Computed values

Q: What does DFT (PBEsol) give for Mg on the Li site (MgLi) in LiCl<sub>2</sub> (space group P-1, triclinic) (sublattice concentration 1/8)?
A: The mean distance between the dopant and its 5 nearest neighbours is 2.614 angstrom and the relative variation of the volume per atom is 2.366 %.

Q: What does DFT (r2SCAN) give for C on the Ga site (CGa) (5-fold site) in Ga<sub>2</sub>GeO<sub>5</sub> (space group Pnnm, orthorhombic) (sublattice concentration 1/8) (remark: doubtful: a label or description may not fit the structure that was computed)?
A: The mean distance between the dopant and its 5 nearest neighbours is 1.662 angstrom.

Q: What does DFT (r2SCAN) give for Ge on the Sb site (GeSb) (5-fold site) in CuTi<sub>2</sub>Sb<sub>3</sub> (space group P-4m2, tetragonal) (sublattice concentration 1/12) (remark: doubtful: the result may have an error that comes from the set-up or the analysis)?
A: The mean distance between the dopant and its 5 nearest neighbours is 2.743 angstrom.

Q: What does DFT (r2SCAN) give for N on the O site (NO) in CaO (space group P6<sub>3</sub>/mmc, hexagonal) (sublattice concentration 1/16)?
A: The mean distance between the dopant and its 5 nearest neighbours is 2.382 angstrom and the relative variation of the volume per atom is 0.794 %.

Task: estimate the DFT (r2SCAN) result for Sb on the Mg site (SbMg) in Mg<sub>2</sub>C<sub>3</sub> (space group Pnnm, orthorhombic) (sublattice concentration 1/12) (remark: doubtful: the result may have an error that comes from the set-up or the analysis).
Answer: mean distance between the dopant and its 5 nearest neighbours 2.602 angstrom

Q: What does DFT (r2SCAN) give for Ge on the In site (GeIn) in Ba<sub>2</sub>In<sub>2</sub>O<sub>5</sub> (space group C2/c, monoclinic) (sublattice concentration 1/8) (remark: doubtful: the result may have an error that comes from the set-up or the analysis)?
A: The mean distance between the dopant and its 5 nearest neighbours is 2.018 angstrom.

Task: estimate the DFT (r2SCAN) result for Cl substituting for O (5-fold site) in CdZnSnO4 (space group Pmma) (12.5% Cl) (remark: doubtful: the result may have an error that comes from the set-up or the analysis).
Answer: mean distance between the dopant and its 5 nearest neighbours 2.688 angstrom

Task: estimate the hybrid DFT (HSE06) result for Hg on the Tl site (HgTl) in Tl<sub>3</sub>TaS<sub>3</sub>Se (space group R3m, rhombohedral) (sublattice concentration 1/12) (remark: doubtful: the result may have an error that comes from the set-up or the analysis).
Answer: mean distance between the dopant and its 5 nearest neighbours 3.184 angstrom